At the LAK with a full core hole on r2SCAN geometries level, an O atom (neighbours Zn at 1.93 Å (which has 4 O), In at 2.10 Å (6 O), Zn at 2.11 Å (5 O), In at 2.16 Å (5 O)) in amorphous InGaZnO4 of low density (5.24 g/cm³) (defect-free, quenched sample 2, 1 eV broadening, energy scale calibrated to ZnO's measured peak) (remark: such values missed their lab check; a learned potential made the glass) shows a X-ray absorption onset E$_{onset}$ at the O K edge (0.25 Mb criterion) of 531.85 eV, a normalized first moment of the O K-edge XAS spectrum over 528–548 eV of 538.42 eV, a location of the 1st of 2 maxima in the O K-edge absorption cross-section of 533.9 eV and a position of the 2nd of 2 oxygen K-edge absorption peaks of 537.4 eV.